{"formula": "CaLaPdZn2", "sg": "Imm2", "case": "-1.2% biaxial strain in the (100) plane", "xc": "HSE06", "lowest optical-branch frequency at the BZ center (negative for an imaginary mode) [cm⁻¹]": 71.26}
{"formula": "Mg4PtAgGe2", "sg": "P-6m2", "xc": "BEEF-vdW", "ΔHf [eV/atom]": -0.22}
{"formula": "Au2Cu3", "sg": "R-3m", "xc": "r2SCAN", "volume [Å³/atom]": 14.9}
{"formula": "Mg3Zn3S5Se", "sg": "P3m1", "xc": "HSE06", "computed minimum direct band gap [eV]": 3.041}
{"formula": "PtAu3", "sg": "P4/mmm, no. 123", "xc": "optB86b-vdW", "near-Fermi-level density of states (DOS, window half-width ≈ 0.4 eV) [states/eV per atom]": 0.466}
{"formula": "HgTe", "sg": "F-43m", "case": "+1% uniaxial strain along [111]", "xc": "PBEsol", "E_strained − E_unstrained [meV/atom]": 0.535, "uniaxial normal stress (compression negative) [GPa]": 0.522}
{"formula": "1T-VSe2", "case": "-1.6% biaxial strain in the (0001) plane", "xc": "LDA", "remark": "doubtful; without LO-TO splitting", "highest-frequency Γ mode without LO–TO splitting [cm⁻¹]": 378}
{"formula": "Al2NP", "sg": "R3m, no. 160", "xc": "SCAN0", "computed minimum direct band gap [eV]": 1.251}